Simulation summary

gas-phase dissociative ionization e⁻ + 1,3-C4H6 → C2H3⁺ + C2H3 + 2 e⁻, parent molecule: 1,3-butadiene; CCSD(T)//ωB97X-D3(BJ); thermochemical threshold energy at 0 K: 13.53 eV
decomposition of adsorbed Al(N(CH3)2)Cl to surface-bound Al(N(CH3)2) and an adsorbed chlorine atom on the Al/Co-terminated (110) surface of CoAl; harmonic transition-state theory on optB88-vdW//rev-vdW-DF2 (remark: the same calculation in rev-vdW-DF2 missed its lab check on barriers); log10 of the forward rate constant in s⁻¹ (200 °C): 7.3; log10 of the forward rate constant in s⁻¹ (300 °C): 8.4; log10 of the forward rate constant in s⁻¹ (400 °C): 9.1; log10 of the backward rate constant in s⁻¹ (300 °C, per site at unit coverages): 9.0
beta-Ga2O3 in C2/m, interstitial O next to interstitial O, charge -2, atom: O with 1 O at 1.43 Å and 2 Ga at 1.89 to 2.10 Å, part of the defect; HSE06 ΔSCF on r²SCAN geometries (remark: such values missed their lab check); core-level O 1s binding-energy shift (relative to the mean over O's sites in the perfect crystal): 0.44 eV
a-InGaZnO4 cooled at a rate of 270 × 10¹² K/s, In atom (neighbours O at 2.10, 2.14, 2.21, 2.27, 2.33 and 2.45 Å; nearest metal In at 3.15 Å), quenched, defect-free, sample ID 6; DFT (r2SCAN) (remark: not checked against measurements; a learned potential made the glass); initial-state In 1s binding-energy shift (relative to its element's mean in the defect-free film): 0.29 eV
H-covered Ge(100) at 4.7 H atoms/nm², starting from the clean p(2×2) buckled-dimer surface, removal of one surface atom as GeH4(g), periodic surface cell, 1.28 nm² in area; rev-vdW-DF2//r²SCAN+rVV10 (remark: not checked against measurements; an upper bound); removal energy (at the easiest site found, with any ligands taken from the surface): 3.38 eV
individual Mo atom on the (100) surface of Al; transition-state theory on RPBE (remark: the same calculation in r2SCAN+rVV10 missed its lab check on barriers; the adatom is metastable, as it's lower once it enters or rearranges the surface; functionals disagree on its spin; the prefactor is assumed, and may be tenfold off; only a scale, as the barrier is under 3 kT); rate per path of exchange with a surface atom (250 °C): 9.5e+11 s⁻¹; rate per path of exchange with a surface atom (400 °C): 2.1e+12 s⁻¹
pair of neutral Ru and Ir atoms in vacuum, lowest state identified, negative values mean the iridium end is negative; scalar-relativistic r²SCAN; dipole moment (0.9 Å apart): -1.99 D; dipole moment (1 Å apart): -2.09 D; dipole moment (1.1 Å apart): -0.68 D; dipole moment (1.2 Å apart): -0.46 D; dipole moment (1.3 Å apart): -0.18 D; dipole moment (1.4 Å apart): 0.10 D
bare TiN(100) slab, reaction Ru(EtCp)(dmpd) → Ru(dmpd)* + EtCp* (Ru(EtCp)(dmpd) = (2,4-dimethylpentadienyl)(ethylcyclopentadienyl)ruthenium) at a full inhibitor layer of butanal (bound by butanal → C4H7O* + ½ H2; 5.6 per nm²), supercell area 1.78 nm², p_gas = 10 Pa; transition-state theory on rev-vdW-DF2//r²SCAN+rVV10 (remark: not checked against measurements; a surface atom is drawn up, over an unknown barrier; from a constrained structure, not a true saddle; with estimated vibrations); log10 of the rate constant of the reaction from the adsorbed state in s⁻¹ (250 °C): -53.6
SiO2 on a Si(001) substrate (model #3), Si dangling bond (backed by three Si, a model of the Pb1 centre) near the interface, 1.0 Å into the Si from interface 1, total charge 0, reaction: Si• + H2 → Si-H + H; hybrid DFT (HSE06) (remark: one path at one site in one model; this method missed its lab check); energy of the initial state relative to the neutral dangling bond alone and H2 in the gas: 0.17 eV; energy of the transition state relative to the neutral dangling bond alone and H2 in the gas: 1.39 eV; energy of the final state relative to the neutral dangling bond alone and H2 in the gas: 1.24 eV; reaction energy from separated reactants to separated products: 1.22 eV
Al(N(CH3)2)Cl on the Al-terminated RuAl(100) surface; rev-vdW-DF2; shortest bond from adsorbate Al to surface Ru: 2.41 Å; shortest bond from adsorbate Al to surface Al: 2.66 Å; shortest bond from adsorbate N to surface Al: 2.06 Å; Al-N bond length within the adsorbate: 1.94 Å; C-N bond length within the adsorbate: 1.48 Å; Al-Cl bond length within the adsorbate: 2.16 Å
bare Cu(111) surface, surface Cu atom (bonded to 9 Cu, and to Si of the adsorbate; level with the adsorbate-free surface's top heavy atom) beside the adsorbed product of the step SiH4 → SiH3* + H*, areal coverage of 1.14 per square nanometer; r²SCAN+rVV10 (remark: the product may have lower forms); shortest bond length Cu-Cu: 2.48 Å; longest bond length Cu-Cu: 2.57 Å; bond length Cu-Si (to the adsorbate): 2.40 Å
cyclo[CH2CH2CH2CH2CH2CH2] adsorbed on silicon-terminated C54-TiSi2(111); optB88-vdW//rev-vdW-DF2 (remark: the same calculation in rev-vdW-DF2 missed its lab check on binding energies); harmonic free energy of adsorption at 10 Pa (200 °C): 0.56 eV; harmonic free energy of adsorption at 10 Pa (300 °C): 0.78 eV; harmonic free energy of adsorption at 10 Pa (400 °C): 0.99 eV
the bcc W(110) / 3.5 F atoms per nm² / bcc W(110) junction, listed from the bottom up, close-packed rows parallel; RPBE (remark: the same calculation in r2SCAN missed its lab check; an idealized interface; the parted faces rebuild); work of separation (at the weakest cut): 3.82 J/m²
iridium in #225, unsupported 3.11-nm-thick nanosheet with (111) faces, made, 14 atomic layers thick, [1-21] transport direction, T = 300 K; RPBE on rescaled r²SCAN geometries (remark: not checked against measurements); ballistic conductance per width (Fermi level shifted by -0.2 eV): 67.8 G₀/nm; ballistic conductance per width (Fermi level shifted by -0.1 eV): 67.9 G₀/nm; ballistic conductance per width (Fermi level shifted by +0.1 eV): 67.1 G₀/nm; ballistic conductance per width (Fermi level shifted by +0.2 eV): 65.1 G₀/nm
GaAl7N8 in Cm, Ge on Al's site, an ordered alloy, on the 4b site with 4 N neighbours at a mean 1.89 Å; DFT (r2SCAN) (remark: this charge state isn't settled); Bader charge of the Ge atom (defect charge +1): 2.06 e; Bader charge of the Ge atom (defect charge -1): 1.00 e
amorphous Al2O3 with 7.2 OH per nm², Mo(CO)6 adsorbed on a full inhibitor layer of HCOOH (bound by HCOOH + OH* → CHO2* + H2O; 4.5 per nm²), 1.11 nm² cell; transition-state theory on rev-vdW-DF2//r²SCAN+rVV10 (remark: not checked against measurements; one patch of a glass that a learned potential made; the slab has a lower form; with estimated vibrations); log10 of the rate constant of molecular desorption in s⁻¹ (150 °C): 12.7
pair of neutral Fe and I atoms in vacuum, lowest electronic state found, head-on collision, vs. center-of-mass energy; scalar-relativistic Hartree-Fock (remark: not checked against measurements); distance of closest approach (at 1 eV): 2.021 Å; distance of closest approach (at 3 eV): 1.912 Å; distance of closest approach (at 10 eV): 1.692 Å; distance of closest approach (at 30 eV): 1.426 Å; distance of closest approach (at 100 eV): 1.128 Å; distance of closest approach (at 300 eV): 0.873 Å
wurtzite-type Al0.67Sc0.33N(0001) capacitor with N-terminated VN(111) electrodes at zero bias, 8 cation layers, ordered alloy whose minority cations form zigzag chains, rocksalt VN pseudomorphic to the film, single ferroelectric domain, abrupt junctions; r²SCAN+rVV10 (remark: not checked against measurements; an electrode reconstructed); out-of-plane zero-field polarization of the structure in the film's middle (counted from the layered hexagonal structure): 104.6 μC/cm²; out-of-plane strain in the film's middle (relative to the bulk at the same in-plane lattice): 0.0 %
hydrogenated amorphous silicon carbonitride (SiCN:H) with 21% H (modelled as Si46N32C26H28), reaction Si-N + NH3 → Si-NH2 + H-N of one molecule with one Si-N bond, at one 1.79 Å bond picked for a low transition state and for a low product, with the attacked Si bonded to 1 H and 3 N, and the leaving N to 3 Si at angles of 89° and 120° to the bond, in the product; r²SCAN+rVV10 (remark: the glass is a bond-switching model; the molecule falls apart with next to no barrier); Bader charge of the attacked Si: 3.01 e; Bader charge of the leaving N: -2.00 e; Bader charge of the molecule's N: -1.61 e; Bader charge of the transferred H: 0.44 e
gas-phase protonolysis TS for RhCl(CO)2 + N2H4 → Rh(NH2NH)(CO)2 + HCl, S = 0 pathway, step 1 of 2; ωB97X-D3(BJ); magnitude of the imaginary frequency: 63 cm-1; Cl-H distance (additional bond between the two reactants): 2.11 Å; Cl-H Mayer bond order (additional bond between the two reactants): 0.19; total Hirshfeld charge on the first reactant's atoms: -0.32 e
aqueous [Ni(C2F3O2)(H2O)5]⁺ ion, octahedral, triplet, ligand bound by 1 carboxyl O; ligand, in any protonation state: trifluoroacetate; ωB97M-V/SMD//B3LYP-D4 with no outer waters; Wiberg bond order from Ni to the ligand's carboxyl O: 0.18; lowest Wiberg bond order from Ni to water: 0.16; highest Wiberg bond order from Ni to water: 0.18
4H-SiC(0001), with one OH on each top Si atom, ordered monolayer of the silanetriol C18H40O3Si (O-H* + R-Si(OH)3 → O-Si(OH)2R* + H2O, R = octadecyl); optB88-vdW on rev-vdW-DF2 geometries (remark: not checked against measurements; on the hexagonally stacked one of this polytype's two terraces; the silanes aren't cross-linked; a small difference, which magnifies errors); reaction energy per added molecule (on going from 4.07 to 4.88 per nm², negative if favourable): 1.6 eV
a Si dangling bond (backed by two N and one O) with B in place of the Si near the interface of Si4O5N2 on Si(001), 1.9 Å into the amorphous Si4O5N2 from interface 1; hybrid DFT (HSE06) (remark: one site in one model); net spin moment (charge state 0): 0.00 μB; length of the B atom's shortest bond, to O (charge state 0): 1.37 Å; intrinsic atomic orbital (IAO) charge of the B atom (charge state 0): 0.58 e
surface-bound BN(C(CH3)(NCH(CH3)2))(CH(CH3)2) on the Co(0001) slab; rev-vdW-DF2 (remark: this method missed its lab check); formation energy (against BH3(g), NH3(g), CH4(g) and H2(g)): 3.66 eV
wurtzite AlN with Sr on 8.33% of the cation sites and Si on 8.33% of the cation sites, stress-free, one quasi-random Al40Sr4Si4N48 cell; hybrid DFT (HSE06); longitudinal sound speed along c at open circuit: 10.03 km/s
the hcp Ru(0001) / 14.3 O atoms per nm² / CsCl-type RuAl(110) junction, listed from the bottom up, matched at 15:8 surface cells, strained by up to 2%, close-packed rows parallel; PBEsol + Landauer transport (remark: the same calculation in r2SCAN missed its lab check on sharp joins of pure metals; an idealized interface; may not be converged; its magnetic state is unsure; a lower structure may exist); specific resistance: 2.26 fΩ m²; mean electron reflection probability (incident from the lower Ru): 79.4 %; mean electron reflection probability (incident from the upper RuAl): 74.9 %; Landauer conductance per area: 0.3417 ×10¹⁵ S/m²
B2* -> 2 B* on Al-terminated Al3Ti(110); r²SCAN+rVV10//rev-vdW-DF2 (remark: the same calculation in rev-vdW-DF2 missed its lab check; the saddle has no imaginary mode on a rigid slab; a lower path, on which other bonds change too, may exist); activation barrier from the adsorbed reactant: 2.45 eV
Ce-alloyed polar Pca2₁ Hf0.5Zr0.5O2 with Ce on 6.25% of cation sites, polar-phase (111) in-plane lattice, ε∥ = +3%, this phase in its lowest-energy epitaxial orientation, single quasirandom Hf15Zr15Ce2O64 supercell; DFT (r2SCAN) (remark: not checked against measurements); theoretical band gap (counting any defect levels): 2.26 eV
aqueous cleavage of the Ga-O bond of Ga(OH)2(H2O)-OSn(OH)3 (a cluster model of an oxide of In, Ga, Zn or Sn, such as IGZO or ITO) by oxalic acid, 3 additional explicit H₂O, etchant at 1 mol L⁻¹, path starting with binding of the new group at the metal center; LC-ωPBE-D3(BJ)/SMD//B3LYP-D4 (remark: this method missed its lab check; includes the metal's uptake of water; the metal may hold too few waters; forms with a further bridge, which can be much lower, were left out); Gibbs energy of the reactant complex relative to the separated reactants (25 °C): -65.8 kJ/mol; Gibbs energy of the first transition state relative to the separated reactants (Ga-O forms, 25 °C): -60.7 kJ/mol; Gibbs energy of the first intermediate relative to the separated reactants (with the bond whole and a new group other than water on the metal, 25 °C): -76.2 kJ/mol; Gibbs energy of the second transition state relative to the separated reactants (Ga-O forms, 25 °C): -64.1 kJ/mol; Gibbs energy of the second intermediate relative to the separated reactants (with the bond whole and a new group other than water on the metal, 25 °C): -125.3 kJ/mol; Gibbs energy of the third transition state relative to the separated reactants (Ga-O breaks, 25 °C): -62.5 kJ/mol
gas-phase dissociation AsH2(OiPr)⁺ → AsH2⁺ + OiPr; ωB97M-V//ωB97X-D3(BJ) (remark: not checked against measurements; the ion is at best metastable); dissociation energy at 0 K: 3.24 eV
ion-pair production in the gas phase (e + SeO(OH)2 → SeO(OH)⁺ + OH⁻ + e); PBE0-D3(BJ)//ωB97X-D3(BJ) (remark: not checked against measurements); thermochemical threshold energy at 0 K: 10.31 eV
interstitial H in amorphous In-Ga oxide (In:Ga = 1:1), Fermi level at the conduction band minimum, against ½H2; hybrid DFT (HSE06) (remark: a learned potential made the glass; not checked against measurements; some of its traps are shallow in r2SCAN, and may ionise in a larger cell); standard deviation over sites of the formation energy (charge -1): 0.40 eV